With r2SCAN, we obtain for In substituting for Sn (8-fold site) in Rh5Sn3 (space group Cmmm) (1 in 12) a lattice constant a of 7.337 Å, a lattice constant b of 8.400 Å, a lattice constant c of 4.141 Å, a mean distance from the doped site to its 8 nearest neighbours of 2.728 Å and a change in volume per atom of -0.120 %.

With HSE06, we obtain for S at the O position (3-fold site) in HfZn2O4 (space group C2/m) (1 in 20) a lattice constant a of 11.14 Å, a lattice constant b of 3.293 Å, a lattice constant c of 5.243 Å, a mean distance from the doped site to its 3 nearest neighbours of 2.447 Å and a change in volume per atom of 1.156 %.

With r2SCAN, we obtain for Li at the Pd position (14-fold site) in Pd3IrSc4 (space group P4/mmm) (1 in 12) a lattice constant a of 3.225 Å, a lattice constant c of 13.52 Å, a mean distance from the doped site to its 14 nearest neighbours of 3.033 Å and a change in volume per atom of 0.338 %.

Calculations on Li at the Cu position in AlCuPt2 (space group P4/mmm) (1 in 8) with PBEsol yield a lattice constant a of 3.952 Å, a lattice constant c of 3.480 Å, a mean distance from the doped site to its 12 nearest neighbours of 2.682 Å and a change in volume per atom of -0.180 %.

With PBEsol, we obtain for As at the S position (6-fold site) in CrRaS2 (space group P4/nmm) (1 in 16) a lattice constant a of 4.604 Å, a lattice constant c of 9.125 Å, a mean distance from the doped site to its nearest neighbour of 2.380 Å and a change in volume per atom of 0.601 %.

With r2SCAN, we obtain for Si at the Ge position in TiGeN2O (space group Cc) (1 in 6) a lattice constant a of 9.740 Å, a lattice constant b of 5.964 Å, a lattice constant c of 5.211 Å, a mean distance from the doped site to its 4 nearest neighbours of 1.711 Å and a change in volume per atom of -1.565 %.

With PBEsol, we obtain for Cr5Co (space group Cmmm) (remark: doubtful) a lattice constant a of 3.961 Å, a lattice constant b of 11.87 Å, a lattice constant c of 2.840 Å, a density of 7.928 g/cm³, a mean distance to the nearest neighbour of 2.422 Å and a shortest distance between two atoms of 2.406 Å.

Calculations on Al2Cu2Co (space group I4mm) with r2SCAN yield a lattice constant a of 2.951 Å, a lattice constant c of 14.03 Å, a density of 6.526 g/cm³, a mean distance to the nearest neighbour of 2.476 Å and a shortest distance between two atoms of 2.414 Å.